Calculated properties

GeRuSiO6 (space group P-421m) / r2SCAN / E$_f$ -1.9 eV atom⁻¹
AgV$_2$O$_5$ (silver vanadium oxide) (space group No. 14) / r2SCAN+U / magnetic moment 0.0 Bohr magnetons per atom
Ti-Ta-Bi compound TiTaBi$_2$ (space group No. 12) / r2SCAN+rVV10 / atomic volume 22 Å3/atom
GeSiSe$_4$ (space group No. 14) / r2SCAN+rVV10 / E$_f$ -0.4 eV atom⁻¹